{"compound": "ZnSiS3", "space_group": "Cc", "method": "LDA", "theoretical bandgap energy [eV]": 2.40}
{"compound": "Sc2SeTe2", "system": "2D sheet, two layers, parallel, Te over Te", "method": "PBE+D3(BJ)", "theoretical bandgap energy [eV]": 0.43}